With r2SCAN with HSE06 band edges, we obtain for O_{P} in AsBePSi in Cc (at the allowed chemical potentials that minimize its formation energy) a formation energy ΔE_f with the Fermi level at the center of the bandgap of 3.30 eV.
Calculations on Ti vacancy in PbTiO3 in C2/c (site 4e at 0 0.7 0.25, in the growth that favours it most) with r2SCAN with HSE06 band edges yield a formation energy ΔE_f with the Fermi level at the center of the bandgap of 1.56 eV.
With r2SCAN+rVV10 with HSE06 band edges, we obtain for S on F's site in SrSbS2F in P-1 (site 2i at 0.0 0.25 1.0, in the growth that favours it most) (remark: further charges may be stable) a formation energy ΔE_f with the Fermi level at the center of the bandgap of 2.21 eV.
With r2SCAN with HSE06 band edges, we obtain for C on O's site in Y3O4Br in Cmcm (site 8f at 0 0.27 0.09, in the growth that favours it most) (remark: further charges may be stable) a formation energy ΔE_f with the Fermi level at the center of the bandgap of 3.44 eV.